Simulation summary

Within HSE06 (relaxed in HSE06), oxygen interstitial (O_i) in a-In-Ga-Zn-O with In:Ga:Zn = 3:1:1 (at a site where it rests at charge 0 as a peroxide ion, with O bonded to In at 2.16 Å, In at 2.26 Å, In at 2.42 Å, and O bonded to In at 2.23 Å, In at 2.30 Å, In at 2.35 Å) (remark: a learned potential made the glass; not checked against measurements, and a related check on crystals missed; one site in one model) is found to have an effective correlation energy U of -0.83 eV.

Within TASK, Hf-site Ga near the a-HfO₂/a-InGaZn₄O₇ interface (distance to interface 1 = 0.7 Å, in a-HfO₂, O coordination number 5) (remark: one site in one model; the same calculation in HSE06 missed its lab check) is found to have an effective correlation energy U_eff at charge state 0 of -0.24 eV.

interstitial O in amorphous In-Ga oxide (In:Ga = 3:1) (at a site where it rests at charge 0 as a peroxide ion, with O bonded to Ga at 2.03 Å, Ga at 2.03 Å, In at 2.22 Å, and O bonded to In at 2.25 Å, In at 2.29 Å) was studied in DFT-r2SCAN (remark: a learned potential made the glass; not checked against measurements, and a related check on crystals missed; a single hole may be bound too weakly; one site in one model), where its effective correlation energy U equals -0.74 eV.

Within HISS, substitutional N on the O site in amorphous In-Ga-O (In:Ga = 1:1) (on a host O site, original nearest neighbours Ga (1.98 Å), Ga (2.04 Å), In (2.16 Å) and In (2.54 Å)) (remark: a learned potential made the glass; not checked against measurements, and a related check on crystals missed; a single hole may be bound too weakly; one site in one model) is found to have an effective correlation energy U of -0.29 eV.